gas-phase dissociation ZnCl(hmds)⁺ → ZnCl + hmds⁺ (rearranged), hmds: bis(trimethylsilyl)amido by ωB97M-V//ωB97X-D3(BJ) (remark: not checked against measurements) → E_diss at 0 K 1.19 eV
RuOCl₂ + O⁺ dissociation channel of isolated RuO₂Cl₂⁺ by ωB97M-V//ωB97X-D3(BJ) (remark: not checked against measurements; a ground state's spin is unsure) → E_diss at 0 K 6.72 eV
the gas-phase dissociation Hf(O)H⁻ → HfO⁻ + H by ωB97M-V//ωB97X-D3(BJ) (remark: not checked against measurements) → E_diss at 0 K 3.13 eV
the gas-phase dissociation Te(tBu)F⁻ → TeF⁻ + tBu by ωB97M-V//ωB97X-D3(BJ) (remark: not checked against measurements) → E_diss at 0 K 0.99 eV